compound	system	theory	remark	stable charge state across the 4H-SiC band gap [e]
O vacancy near the SiO2/4H-SiC interface on the polar basal-plane faces	5.0 Å into a-SiO2 from interface 1, SiO2/4H-SiC(0001) (Si face)	TASK	one site in one model; shallow levels aren't counted	0.00